First-principles data

r2SCAN run on MgZnO2 (Pmc21) with Mo on 12.5% of the Mg sites (2.6×10²¹ cm⁻³), ordered alloy, periodic array of neutral dopants, at the undoped r2SCAN lattice, site symmetry 1 (remark: not checked against measurements; the host is distorted throughout the cell; another form is close in energy, and other methods may prefer it) finished: mean nearest-neighbor distance of Mo = 2.017 Å, shortest nearest-neighbor distance of Mo = 1.897 Å, longest nearest-neighbor distance of Mo = 2.292 Å, displacement of Mo from the lattice site = 0.33 Å, magnetic moment per dopant = 2 μB, mean nearest-neighbor distance of the replaced atom in the undoped host = 1.964 Å